DFT results

- WMo₃Se₈ in No. 187, -0.5% uniaxial strain along [1-100]: rev-vdW-DF2 volume 20.9 Å³ per atom